First-principles data

As1 Nb1 Ni1 (space group Pnma) / TM / calculated electronic band gap 0.00 eV
Ge1 Se3 Sr1 (space group C2/m), (001) facet, 14.1 Å thin film / MS-B86bl / IP 4.98 eV
Pd1 Pt1 Sn1 (space group P31m) / r2SCAN / density of electronic states g(E) within roughly 0.4 eV on either side of the Fermi level 0.243 states/eV per atom
Na4CdAs2 (space group R-3m), (11-20) surface, 5.1 Å film / HISS / calculated E_g (direct) 1.590 eV
La1 Mg2 Pd2 (space group I4/mmm), (100) facet, 10.3 Å thin film / vdW-DF3-opt2 (remark: doubtful: it includes the strain energy of another functional's geometry) / surface formation energy 1.12 J/m²
Ag1 Al3 Ta2 (space group P63/mmc), neutral missing silver atom, 36-atom supercell, elemental reference states / r2SCAN-L (remark: doubtful: it includes the strain energy of another functional's geometry) / formation energy E_f 0.43 eV
Ga2TeS, Zn substituting for Ga (next to 1 Ga, 1 S and 2 Te) in a sheet, 1 in 16 / LDA (remark: doubtful) / net μ_spin per cell 0.425 Bohr magnetons / maximum atom-resolved spin moment 0.038 Bohr magnetons
CuZn2Al (space group Pmmn), (100) surface, 6.4 Å film / r2SCAN+rVV10 / surface formation energy 0.86 J/m²